Crystal & Space group & Functional & Remark & Formation energy [eV/atom] \\
\hline
Ag2GeSeTe2 & Cmc21 & PET-OMat-S (machine-learned potential) & - & -0.12 \\
Pb2SiGe3 & Cm & PBEsol+SOC & doubtful: it includes the strain energy of another functional's geometry & 0.24 \\
KNa$_4$Br$_5$ (potassium sodium bromide) & R$\bar{3}$m, #166 & HSE06 & - & -1.78 \\
MgLaZn$_2$Ge$_2$ (magnesium lanthanum zinc germanide) & P$\bar{3}$m1, #164 & TM & doubtful: it includes the strain energy of another functional's geometry & -0.47 \\
Ba-Sr-Mg compound BaSrMg$_4$ & Imm2, #44 & HSE06 & doubtful: it includes the strain energy of another functional's geometry & -0.05 \\
Zr3Sb & Pmmn & optB86b-vdW & doubtful: it includes the strain energy of another functional's geometry & -0.40 \\
Li$_2$Sr$_2$SSeF$_2$ & P4mm, #99 & PBEsol & - & -2.52 \\
Sn$_4$Te$_4$SSe$_3$ & Cm, #8 & rVV10 & - & -0.20 \\
Sr2Ca4TeS5 & C2 & r2SCAN & - & -2.34 \\
KNa$_2$BiBr$_6$ (potassium sodium bismuth bromide) & R3, #146 & PBEsol+D3(BJ) & doubtful: it includes the strain energy of another functional's geometry & -1.50 \\
YNbN$_2$ (yttrium niobium nitride) & P6$_3$/mmc, #194 & mBEEF & - & -1.56 \\
VNi2Al & Fm-3m & PBEsol & - & -0.40 \\
Ca2FeCo3Si4 & C222 & LDA & - & -0.60 \\
Ta-Cu-Al compound TaCu$_2$Al & P4mm, #99 & LDA & - & -0.14 \\
Ta-Zn-Al compound TaZn$_6$Al & P4/mmm, #123 & MACE-MPA-0 (machine-learned potential) & - & 0.04 \\
HfZr$_4$MoN$_6$ (hafnium zirconium molybdenum nitride) & P3m1, #156 & r2SCAN+SOC & - & -1.57 \\
YScF$_6$ (yttrium scandium fluoride) & Fm$\bar{3}$m, #225 & r2SCAN+D3(BJ)-ATM & - & -4.33 \\
Zn$_3$BeSTe$_3$ & R3m, #160 & r2SCAN & - & -0.59 \\
TaZr$_2$Se$_4$Te$_2$ & P3m1, #156 & r2SCAN+D3(BJ) & - & -1.15 \\
La-Au-Ag-Ga compound LaAu$_2$AgGa$_2$ & P$\bar{3}$m1, #164 & AM05 & - & -0.54 \\
Ca4P2IBr & P2/m & HSE06 & - & -1.64 \\
GaSeBr & P2$_1$/m, #11 & r2SCAN+D3(BJ) & - & -0.90 \\
TaCrC (tantalum chromium carbide) & P3m1, #156 & RPA@PBEsol & doubtful: it includes the strain energy of another functional's geometry & -0.33 \\
CsRhS$_2$ (cesium rhodium sulfide) & R$\bar{3}$m, #166 & MS2 & doubtful: it includes the strain energy of another functional's geometry & -0.81 \\
Al$_2$GaPN$_2$ & P3m1, #156 & MS2 & doubtful: it includes the strain energy of another functional's geometry & -0.80 \\
Ta-V-Ir compound TaVIr$_{10}$ & C2/m, #12 & LAK & doubtful: it includes the strain energy of another functional's geometry & -0.41 \\
Ta-Ni compound TaNi & P4/nmm, #129 & PET-OMat-S (machine-learned potential) & - & -0.24 \\
ZrSSe & P$\bar{3}$m1, #164 & vdW-DF3-opt2 & - & -1.56 \\
Ti-Cu-Ga compound Ti$_4$CuGa & I422, #97 & PET-OMat-S (machine-learned potential) & - & -0.13 \\
Hf-Pd-Cu compound Hf$_2$PdCu$_3$ & P4mm, #99 & LDA & doubtful: it includes the strain energy of another functional's geometry & -0.34 \\
MgPt$_2$Si (magnesium platinum silicide) & I4/mmm, #139 & r2SCAN & - & -0.60 \\
Sr$_2$CuI$_6$ (strontium copper iodide) & C2/m, #12 & rVV10 & - & -1.49 \\